| Compound | Symmetry | System | observed | Method | Remark | Result |
|---|---|---|---|---|---|---|
| As2O6Ra | P-31m | ε_[1-100] = +2.4%, uniaxial | - | HSE06 | doubtful | m_h* (harmonic average over directions) 1.881 m_e |
| Sc2Se3Y | P-3m1 | - | - | MACE-MPA-0 (machine-learned potential) | - | atomic volume 22 Å3/atom |
| Kr | P6_3/mmc | at 4 GPa | Kr (solid, Fm-3m) at ambient pressure: electron mass = 0.5 m_e (from Wannier series of methyl iodide impurity, impurity absorption spectra) | LDA (VWN) | - | electron effective mass m* 0.36 m_e |
| C4H20B4Br2N2O6 | P-1 | at 3 GPa | - | rev-vdW-DF2 | doubtful | m_h* (harmonic average over directions) 3.982 m_e |
| Al3In5N4Sb4 | R3m | - | - | PET-OMAD-S (machine-learned potential) | without LO-TO splitting | highest phonon wavenumber at q = 0 (without LO–TO splitting) 740 cm⁻¹ |
| SSn5Te4 | Imm2 | (100) in-plane biaxial strain of +1.5% | - | r2SCAN | - | a 4.365 Å; lattice parameter b 31.78 Å; lattice parameter c 4.666 Å; crystallographic density D_x 5.828 g/cm³; average nearest-neighbor distance 2.959 Å; shortest bond length from Sn to its first coordination sphere 2.734 Å |
| HfNi2Al5 | I4/mmm | -4.5% biaxial strain in the (001) plane, other dimensions held | - | optB88-vdW | - | density of states within about 0.2 eV of the Fermi energy 0.260 states/eV per atom; E(ε) − E(0) 58.17 meV/atom; mean biaxial stress (tension positive) -16.08 GPa |
| Mg3Hg4Se7 | R3m | R3m order with 14% unlike pairs | - | r2SCAN+D3(BJ) | doubtful: the gap is so narrow that the bands may be crossed or inverted | calculated smallest direct gap 0.124 eV |